Simulation summary

formula  case  theory  remark  result
amorphous Ga-Zn oxide (Ga:Zn = 1:2)  Zn atom (bonded to 4 O; 3.96 Å from the defect) at interstitial H (charge -1; as a hydroxyl; nearest metals Zn at 2.2 Å, Zn at 2.4 Å, Zn at 2.4 Å, Zn at 2.5 Å and Zn at 2.6 Å)  DFT-r2SCAN  not checked against measurements; a learned potential made the glass; metals trap two of the electrons, and in HSE06 such forms are almost never as stable as charge +1; includes a lasting rearrangement of the glass; without the cell's charged background, about 0.2 eV higher per unit of positive charge; with the core hole its sign may differ  initial-state Zn 1s binding-energy shift (relative to its element's mean in the defect-free film) 0.03 eV; initial-state Zn 1s binding-energy shift (relative to the same atom without the defect) -0.06 eV
amorphous In-Zn oxide (In:Zn = 1:2)  Zn atom (bonded to 4 O; 3.08 Å from the defect) at an O vacancy (charge +2; the missing O was bonded to 4 Zn; nearest metals Zn at 2.0 Å, Zn at 2.4 Å, Zn at 2.8 Å, Zn at 2.8 Å and Zn at 3.1 Å)  DFT-r2SCAN  not checked against measurements; a learned potential made the glass; includes a lasting rearrangement of the glass; without the cell's charged background, about 0.2 eV higher per unit of positive charge; with the core hole its sign may differ  initial-state Zn 1s binding-energy shift (relative to its element's mean in the defect-free film) 0.22 eV; initial-state Zn 1s binding-energy shift (relative to the same atom without the defect) 0.15 eV
a-In–Ga–Zn–O with cation ratio In:Ga:Zn = 1:2:1  Zn atom (bonded to 5 O; to 4 O without the defect; 3.70 Å from the defect) at an O vacancy with one H 3.9 Å away (charge -1; as H on metal; the missing O was bonded to 1 In and 2 Ga; the metals nearest to the vacant site are In at 1.4 Å, Ga at 1.7 Å, Zn at 2.2 Å, Ga at 2.8 Å and Zn at 3.6 Å)  DFT-r2SCAN  not checked against measurements; a learned potential made the glass; metals trap two of the electrons, and in HSE06 such forms are almost never as stable as charge +1; without the cell's charged background, about 0.2 eV higher per unit of positive charge; with the core hole its sign may differ  initial-state Zn 1s binding-energy shift (relative to its element's mean in the defect-free film) -0.28 eV; initial-state Zn 1s binding-energy shift (relative to the same atom without the defect) -0.22 eV
a-In–Ga–Zn–O with cation ratio In:Ga:Zn = 3:2:1  Zn atom (with a share of the trapped electrons; neighbours O at 1.91, 1.97 and 2.06 Å; nearest metal Ga at 2.52 Å; 2.91 Å from the defect) at interstitial H (charge -1; as a hydroxyl; nearest metals Ga at 2.4 Å, In at 2.8 Å, Zn at 2.9 Å, Zn at 3.0 Å and Ga at 3.6 Å)  DFT-r2SCAN  not checked against measurements; a learned potential made the glass; it may ionize in a larger cell; metals trap two of the electrons, and in HSE06 such forms are almost never as stable as charge +1; includes a lasting rearrangement of the glass; without the cell's charged background, about 0.2 eV higher per unit of positive charge; with the core hole its sign may differ  initial-state Zn 1s binding-energy shift (relative to its element's mean in the defect-free film) 0.46 eV; initial-state Zn 1s binding-energy shift (relative to the same atom without the defect) 0.25 eV
amorphous In-Ga-Zn oxide (In:Ga:Zn = 5:1:6)  Zn atom (bonded to 4 O; 2.43 Å from the defect) at interstitial H (charge +1; as a hydroxyl; nearest metals Zn at 2.4 Å, Zn at 2.4 Å, In at 2.6 Å, Ga at 2.7 Å and In at 2.9 Å)  DFT-r2SCAN  not checked against measurements; a learned potential made the glass; without the cell's charged background, about 0.2 eV higher per unit of positive charge; with the core hole its sign may differ  initial-state Zn 1s binding-energy shift (relative to its element's mean in the defect-free film) -0.11 eV; initial-state Zn 1s binding-energy shift (relative to the same atom without the defect) 0.40 eV
amorphous In-Zn-O with In:Zn = 1:5  Zn atom (bonded to 4 O; 3.39 Å from the defect) at an O vacancy (charge 0; the missing O was bonded to 1 In and 3 Zn; nearest metals In at 2.1 Å, Zn at 2.2 Å, Zn at 2.5 Å, Zn at 2.7 Å and Zn at 3.1 Å)  DFT-r2SCAN  not checked against measurements; a learned potential made the glass; it may ionize in a larger cell; with the core hole its sign may differ  initial-state Zn 1s binding-energy shift (relative to its element's mean in the defect-free film) 0.10 eV; initial-state Zn 1s binding-energy shift (relative to the same atom without the defect) -0.03 eV
amorphous In-Ga-Zn oxide (In:Ga:Zn = 1:1:4)  Zn atom (bonded to 4 O; 2.60 Å from the defect) at interstitial H (charge -1; as a hydroxyl; nearest metals Ga at 2.5 Å, Zn at 2.6 Å, Zn at 2.6 Å, Zn at 2.9 Å and Ga at 2.9 Å)  DFT-r2SCAN  not checked against measurements; a learned potential made the glass; it may ionize in a larger cell; metals trap two of the electrons, and in HSE06 such forms are almost never as stable as charge +1; without the cell's charged background, about 0.2 eV higher per unit of positive charge; with the core hole its sign may differ  initial-state Zn 1s binding-energy shift (relative to its element's mean in the defect-free film) 0.40 eV; initial-state Zn 1s binding-energy shift (relative to the same atom without the defect) 0.01 eV
amorphous Ga-Zn-O with Ga:Zn = 1:5  Zn atom (bonded to 4 O; 3.49 Å from the defect) at interstitial H (charge -1; as H on metal; nearest metals Zn at 1.6 Å, Zn at 1.8 Å, Zn at 3.1 Å, Zn at 3.2 Å and Ga at 3.3 Å)  DFT-r2SCAN  not checked against measurements; a learned potential made the glass; usually not the lowest form at this charge; without the cell's charged background, about 0.2 eV higher per unit of positive charge; with the core hole its sign may differ  initial-state Zn 1s binding-energy shift (relative to its element's mean in the defect-free film) -0.48 eV; initial-state Zn 1s binding-energy shift (relative to the same atom without the defect) -0.02 eV
a-In–Ga–Zn–O with cation ratio In:Ga:Zn = 2:1:2  Zn atom (bonded to 4 O; 3.54 Å from the defect) at interstitial H (charge +1; as a hydroxyl; nearest metals Zn at 2.5 Å, Zn at 2.6 Å, In at 2.8 Å, In at 2.8 Å and In at 3.2 Å)  DFT-r2SCAN  not checked against measurements; a learned potential made the glass; includes a lasting rearrangement of the glass; without the cell's charged background, about 0.2 eV higher per unit of positive charge; with the core hole its sign may differ  initial-state Zn 1s binding-energy shift (relative to its element's mean in the defect-free film) 0.50 eV; initial-state Zn 1s binding-energy shift (relative to the same atom without the defect) -0.12 eV
amorphous Ga-Zn oxide (Ga:Zn = 2:1)  Zn atom (bonded to 4 O; 3.78 Å from the defect) at interstitial H (charge +1; as a hydroxyl; nearest metals Ga at 2.3 Å, Ga at 2.4 Å, Ga at 2.6 Å, Ga at 3.3 Å and Ga at 3.3 Å)  DFT-r2SCAN  not checked against measurements; a learned potential made the glass; without the cell's charged background, about 0.2 eV higher per unit of positive charge; with the core hole its sign may differ  initial-state Zn 1s binding-energy shift (relative to its element's mean in the defect-free film) -0.18 eV; initial-state Zn 1s binding-energy shift (relative to the same atom without the defect) 0.15 eV
amorphous In-Zn-O with In:Zn = 1:1  Zn atom (bonded to 4 O; 3.47 Å from the defect) at an O vacancy with one H 4.2 Å away (charge +1; as H on metal; the missing O was bonded to 3 In and 1 Zn; the metals nearest to the vacant site are In at 2.0 Å, In at 2.3 Å, In at 2.5 Å, Zn at 2.6 Å and Zn at 2.6 Å)  DFT-r2SCAN  not checked against measurements; a learned potential made the glass; without the cell's charged background, about 0.2 eV higher per unit of positive charge; with the core hole its sign may differ  initial-state Zn 1s binding-energy shift (relative to its element's mean in the defect-free film) 0.28 eV; initial-state Zn 1s binding-energy shift (relative to the same atom without the defect) 0.06 eV
amorphous In-Zn-O with In:Zn = 1:3  Zn atom (neighbours O at 1.92, 1.95 and 2.03 Å; H at 1.75 Å; nearest metal Zn at 2.96 Å; 1.75 Å from the defect) at an O vacancy holding one H (charge +1; as H on metal; the missing O was bonded to 4 Zn; nearest metals Zn at 1.9 Å, Zn at 2.0 Å, Zn at 2.1 Å, Zn at 2.7 Å and Zn at 3.4 Å)  DFT-r2SCAN  not checked against measurements; a learned potential made the glass; without the cell's charged background, about 0.2 eV higher per unit of positive charge; with the core hole its sign may differ  initial-state Zn 1s binding-energy shift (relative to its element's mean in the defect-free film) 0.88 eV; initial-state Zn 1s binding-energy shift (relative to the same atom without the defect) 0.81 eV
a-In–Ga–Zn–O with cation ratio In:Ga:Zn = 2:1:3  Zn atom (bonded to 4 O and 1 H; to 4 O without the defect; 1.81 Å from the defect) at two interstitial H from a split H2 (charge 0; as one H on metal and a hydroxyl; the metals nearest to either H are Zn at 1.7 Å, Zn at 1.8 Å, Zn at 2.2 Å, In at 2.6 Å and In at 2.8 Å)  DFT-r2SCAN  not checked against measurements; a learned potential made the glass; with the core hole its sign may differ  initial-state Zn 1s binding-energy shift (relative to its element's mean in the defect-free film) -0.22 eV; initial-state Zn 1s binding-energy shift (relative to the same atom without the defect) -0.06 eV
a-InGaZnO4 cooled at a rate of 270 × 10¹² K/s  Zn atom (bonded to 4 O; to 3 O without the defect; 3.04 Å from the defect) at an O vacancy with one H 3.0 Å away (charge -1; as H on metal; the missing O was bonded to 1 In, 1 Ga and 1 Zn; the metals nearest to the vacant site are Zn at 1.6 Å, In at 2.0 Å, Ga at 2.5 Å, Zn at 3.1 Å and Zn at 3.5 Å)  DFT-r2SCAN  not checked against measurements; a learned potential made the glass; it may ionize in a larger cell; metals trap two of the electrons, and in HSE06 such forms are almost never as stable as charge +1; includes a lasting rearrangement of the glass; without the cell's charged background, about 0.2 eV higher per unit of positive charge; with the core hole its sign may differ  initial-state Zn 1s binding-energy shift (relative to its element's mean in the defect-free film) -0.40 eV; initial-state Zn 1s binding-energy shift (relative to the same atom without the defect) -0.56 eV
a-In–Ga–Zn–O with cation ratio In:Ga:Zn = 2:3:1  Zn atom (bonded to 4 O; 3.83 Å from the defect) at an O vacancy holding one H (charge +1; as H on metal; the missing O was bonded to 1 In and 2 Ga; nearest metals Ga at 1.8 Å, In at 1.9 Å, Ga at 2.8 Å, Ga at 3.3 Å and Ga at 3.4 Å)  DFT-r2SCAN  not checked against measurements; a learned potential made the glass; without the cell's charged background, about 0.2 eV higher per unit of positive charge; with the core hole its sign may differ  initial-state Zn 1s binding-energy shift (relative to its element's mean in the defect-free film) -0.13 eV; initial-state Zn 1s binding-energy shift (relative to the same atom without the defect) -0.06 eV
a-In–Ga–Zn–O with cation ratio In:Ga:Zn = 1:1:2  Zn atom (bonded to 5 O; 3.00 Å from the defect) at interstitial H (charge -1; as H on metal; nearest metals Zn at 1.7 Å, Zn at 1.8 Å, Zn at 2.8 Å, Zn at 3.0 Å and In at 3.0 Å)  DFT-r2SCAN  not checked against measurements; a learned potential made the glass; usually not the lowest form at this charge; without the cell's charged background, about 0.2 eV higher per unit of positive charge; with the core hole its sign may differ  initial-state Zn 1s binding-energy shift (relative to its element's mean in the defect-free film) -0.09 eV; initial-state Zn 1s binding-energy shift (relative to the same atom without the defect) -0.01 eV
a-In–Ga–Zn–O with cation ratio In:Ga:Zn = 5:1:3  Zn atom (bonded to 4 O; 3.37 Å from the defect) at an O vacancy with one H 2.5 Å away (charge -1; as H on metal; the missing O was bonded to 3 In and 1 Zn; the metals nearest to the vacant site are In at 1.6 Å, In at 1.8 Å, Zn at 2.7 Å, In at 2.7 Å and In at 3.3 Å)  DFT-r2SCAN  not checked against measurements; a learned potential made the glass; metals trap two of the electrons, and in HSE06 such forms are almost never as stable as charge +1; without the cell's charged background, about 0.2 eV higher per unit of positive charge; with the core hole its sign may differ  initial-state Zn 1s binding-energy shift (relative to its element's mean in the defect-free film) -0.44 eV; initial-state Zn 1s binding-energy shift (relative to the same atom without the defect) -0.05 eV
amorphous Ga-Zn-O with Ga:Zn = 1:1  Zn atom (bonded to 4 O; 3.64 Å from the defect) at interstitial H (charge -1; as H on metal; nearest metals Zn at 1.7 Å, Zn at 1.8 Å, Zn at 2.3 Å, Zn at 2.4 Å and Zn at 2.7 Å)  DFT-r2SCAN  not checked against measurements; a learned potential made the glass; usually not the lowest form at this charge; includes a lasting rearrangement of the glass; without the cell's charged background, about 0.2 eV higher per unit of positive charge; with the core hole its sign may differ  initial-state Zn 1s binding-energy shift (relative to its element's mean in the defect-free film) -0.32 eV; initial-state Zn 1s binding-energy shift (relative to the same atom without the defect) -0.35 eV
amorphous In-Zn oxide (In:Zn = 2:1)  Zn atom (bonded to 4 O; 3.37 Å from the defect) at an O vacancy (charge +2; the missing O was bonded to 4 In; nearest metals In at 2.3 Å, In at 2.4 Å, In at 2.5 Å, In at 2.8 Å and Zn at 3.4 Å)  DFT-r2SCAN  not checked against measurements; a learned potential made the glass; without the cell's charged background, about 0.2 eV higher per unit of positive charge; with the core hole its sign may differ  initial-state Zn 1s binding-energy shift (relative to its element's mean in the defect-free film) 0.02 eV; initial-state Zn 1s binding-energy shift (relative to the same atom without the defect) 0.17 eV
amorphous Ga-Zn-O with Ga:Zn = 5:1  Zn atom (neighbours O at 2.02, 2.03, 2.04, 2.07 and 2.16 Å; nearest metal Ga at 2.92 Å), defect-free, melt-quenched sample 7  DFT-r2SCAN  not checked against measurements; a learned potential made the glass  initial-state Zn 1s binding-energy shift (relative to its element's mean in the defect-free film) -0.07 eV
a-In–Ga–Zn–O with cation ratio In:Ga:Zn = 3:1:1  Zn atom (bonded to 4 O; 3.73 Å from the defect) at interstitial H (charge -1; as a hydroxyl; nearest metals Ga at 2.4 Å, Ga at 2.4 Å, In at 3.0 Å, In at 3.0 Å and Zn at 3.3 Å)  DFT-r2SCAN  not checked against measurements; a learned potential made the glass; metals trap two of the electrons, and in HSE06 such forms are almost never as stable as charge +1; includes a lasting rearrangement of the glass; without the cell's charged background, about 0.2 eV higher per unit of positive charge; with the core hole its sign may differ  initial-state Zn 1s binding-energy shift (relative to its element's mean in the defect-free film) -0.09 eV; initial-state Zn 1s binding-energy shift (relative to the same atom without the defect) 0.02 eV
amorphous In-Ga-Zn oxide (In:Ga:Zn = 1:3:6)  Zn atom (bonded to 4 O; 2.73 Å from the defect) at interstitial H (charge +1; as a hydroxyl; nearest metals Ga at 2.2 Å, Zn at 2.3 Å, Zn at 2.3 Å, Zn at 2.7 Å and Zn at 2.8 Å)  DFT-r2SCAN  not checked against measurements; a learned potential made the glass; includes a lasting rearrangement of the glass; without the cell's charged background, about 0.2 eV higher per unit of positive charge; with the core hole its sign may differ  initial-state Zn 1s binding-energy shift (relative to its element's mean in the defect-free film) 0.37 eV; initial-state Zn 1s binding-energy shift (relative to the same atom without the defect) 0.08 eV
a-In–Ga–Zn–O with cation ratio In:Ga:Zn = 1:3:2  Zn atom (bonded to 4 O; 3.26 Å from the defect) at an O vacancy holding one H (charge -1; as H on metal; the missing O was bonded to 2 Ga and 2 Zn; nearest metals Ga at 1.8 Å, Zn at 2.2 Å, Ga at 2.4 Å, Zn at 3.3 Å and Ga at 3.6 Å)  DFT-r2SCAN  not checked against measurements; a learned potential made the glass; metals trap two of the electrons, and in HSE06 such forms are almost never as stable as charge +1; without the cell's charged background, about 0.2 eV higher per unit of positive charge; with the core hole its sign may differ  initial-state Zn 1s binding-energy shift (relative to its element's mean in the defect-free film) -0.47 eV; initial-state Zn 1s binding-energy shift (relative to the same atom without the defect) -0.28 eV